Simulation summary

rev-vdW-DF2 run on W(s) formation from W(CO)₆(g) and 18 HCHO(g) with 6 C₂H₆(g) and 12 CO₂(g) as by-products (remark: this method missed its lab check, putting depositions too far uphill) finished: ΔE_el for the reaction = -25.53 eV, free energy change of the reaction at 200 °C, 1 bar of each gas = -21.81 eV, free energy change of the reaction at 300 °C, 1 bar of each gas = -21.29 eV, free energy change of the reaction at 400 °C, 1 bar of each gas = -20.77 eV